{"formula": "DyPdSn", "sg": "Pnma", "case": "(201) surface", "xc": "DFT (r2SCAN)", "electron work function [eV]": 3.65}
{"formula": "La₃Rh₂B₂N₃", "sg": "I4/mmm", "case": "(110) surface", "xc": "DFT (r2SCAN)", "electron work function [eV]": 2.46}
{"formula": "Pt₈Al", "sg": "I4/mmm", "case": "(301) surface", "xc": "DFT (r2SCAN)", "electron work function [eV]": 5.50}
{"formula": "Mn3CoSi", "sg": "P213", "case": "(201) surface", "xc": "DFT (r2SCAN)", "electron work function [eV]": 4.38}
{"formula": "HfZrCuSi4", "sg": "Cmcm", "case": "(170) surface", "xc": "DFT (r2SCAN)", "electron work function [eV]": 4.36}
{"formula": "Zr2N", "sg": "P-3m1", "case": "(0001) surface", "xc": "DFT (r2SCAN)", "electron work function [eV]": 4.22}
{"formula": "CaLaGe₃", "sg": "Cmcm", "case": "(131) surface", "xc": "DFT (r2SCAN)", "electron work function [eV]": 3.58}
{"formula": "La₄Zn₂O", "sg": "I4/mmm", "case": "(105) surface", "xc": "r²SCAN+rVV10", "electron work function [eV]": 2.80}